First-principles data

Formula; Symmetry; System; Method; Remark; Surface formation energy [J m-2]
MgZnSi2N4; Pc; (230) surface; r2SCAN+rVV10; may be polar; 2.58